Simulation summary

Compound	Symmetry	Functional	Remark	E_f [eV per atom]
IrCu3	Pmmm	HSE	-	0.14
Pt₃Ni₂In	P4/mmm	HSE	doubtful	-0.40